Sr2TlInBr2Cl4 (P1) by DFT (r2SCAN) (remark: doubtful: two programs disagree under PBEsol) → direction-averaged hole mass m_h (harmonic mean) 3.353 m_e
HgN2 (C2/m, No. 12) by DFT (r2SCAN) → direction-averaged hole mass m_h (harmonic mean) 0.471 m_e
Cu2Na4PSb (Amm2, No. 38) by DFT (PBEsol) → direction-averaged hole mass m_h (harmonic mean) 0.473 m_e, Voigt–Reuss–Hill shear modulus 17.36 GPa, E_VRH 43.97 GPa, Poisson's ratio ν_H in the Hill approximation 0.266, longitudinal wave speed c_L in a polycrystal 3.904 km s⁻¹
Sc2Y5LaO12 (P1, No. 1) by DFT (r2SCAN) (remark: doubtful) → direction-averaged hole mass m_h (harmonic mean) 2.236 m_e
AlIn3As3Sb (Pmm2, No. 25) by DFT (r2SCAN) → direction-averaged hole mass m_h (harmonic mean) 0.087 m_e
V2ScYO8 (I-4, No. 82) by DFT (LDA) (remark: doubtful) → direction-averaged hole mass m_h (harmonic mean) 1.820 m_e
Ag3Tl2BiO6 (C2/m) by hybrid DFT (HSE06) → direction-averaged hole mass m_h (harmonic mean) 2.360 m_e, Voigt–Reuss–Hill shear modulus 23.16 GPa, E_VRH 64.62 GPa, highest zone-center phonon frequency of the computed cell 551.7 cm^-1, Poisson's ratio ν_H in the Hill approximation 0.395, longitudinal wave speed c_L in a polycrystal 3.967 km s⁻¹
NbBiBa2O6 (C2/m, No. 12) by DFT (PBEsol) (remark: doubtful) → direction-averaged hole mass m_h (harmonic mean) 0.398 m_e
TaScCa2O6 (R-3, No. 148) by MS0 → direction-averaged hole mass m_h (harmonic mean) 0.768 m_e
NbTaLu2Se8 (P2, No. 3) by DFT (PBEsol) (remark: doubtful: the gap is so narrow that the bands may be inverted) → direction-averaged hole mass m_h (harmonic mean) 0.230 m_e
InCdTlCl6 (P312, No. 149) by DFT (r2SCAN) → direction-averaged hole mass m_h (harmonic mean) 0.844 m_e
Rh2SbAsSe2 (P2_1, No. 4) by DFT (PBEsol) → direction-averaged hole mass m_h (harmonic mean) 0.330 m_e, Voigt–Reuss–Hill shear modulus 79.21 GPa, E_VRH 200.0 GPa, highest zone-center phonon frequency of the computed cell 269.6 cm^-1, mixing enthalpy with respect to P213 RhSbSe and P213 RhAsSe 25.14 meV/atom, Poisson's ratio ν_H in the Hill approximation 0.263
Cd3SbCl3 (Pm, No. 6) by PBEsol+D3(BJ) → direction-averaged hole mass m_h (harmonic mean) 0.195 m_e
AlAuS2 (I-42d, No. 122) by MVS → direction-averaged hole mass m_h (harmonic mean) 0.998 m_e
Ba4Hf3TiO12 (Amm2) by DFT (r2SCAN) (remark: doubtful: two programs disagree under PBEsol) → direction-averaged hole mass m_h (harmonic mean) 1.348 m_e
SnSrRb2Te4 (I-42m, No. 121) by DFT (r2SCAN) → direction-averaged hole mass m_h (harmonic mean) 1.272 m_e
GeSi9 (Imm2) by DFT (r2SCAN) → direction-averaged hole mass m_h (harmonic mean) 0.210 m_e, Voigt–Reuss–Hill shear modulus 68.20 GPa, E_VRH 165.1 GPa, Poisson's ratio ν_H in the Hill approximation 0.210, Vickers hardness (empirical model) 10.30 GPa
Sn2SrN2 (R-3m, No. 166) by r²SCAN+rVV10 → direction-averaged hole mass m_h (harmonic mean) 0.347 m_e
Li4KCsAsP (Pmm2, No. 25) by DFT (LDA) (remark: doubtful) → direction-averaged hole mass m_h (harmonic mean) 0.449 m_e
SbScS2Te (Cm) by rVV10 → direction-averaged hole mass m_h (harmonic mean) 0.385 m_e, highest zone-center phonon frequency of the computed cell 298.9 cm^-1
HgMg6O7 (R-3m, No. 166) by TASK → direction-averaged hole mass m_h (harmonic mean) 1.667 m_e
SnAu2BaSe4 (I222, No. 23) by DFT (r2SCAN) → direction-averaged hole mass m_h (harmonic mean) 0.560 m_e
ZnCd3STe3 (P3m1, No. 156) by TASK → direction-averaged hole mass m_h (harmonic mean) 0.343 m_e
SrLi4As2 (R-3m, No. 166) by DFT (LDA) → direction-averaged hole mass m_h (harmonic mean) 0.335 m_e